Computed values

## α-cristobalite SiO₂(101) slab with 4.9 single Si–OH groups per square nanometer of surface, reaction O-SiH3* + MeNH2 → O-SiH2(NHMe)* + H2 (co-reactant's ligand exchange; following O-H* + SiH3(NiPr2) → O-SiH3* + HNiPr2; the grafted Si is bonded to one O of the surface), 1.63 nm² cell
r²SCAN+rVV10 results
remark: not checked against measurements
adsorption energy before reaction (negative if bound): -0.91 eV
reaction energy (from the separated reactants to the separated products): -0.85 eV
reaction energy (from the separated reactants to the separated products, at the best site found): -0.98 eV
reaction energy (from the separated reactants to the adsorbed products, before desorption): -0.90 eV
desorption energy of the gaseous product: 0.05 eV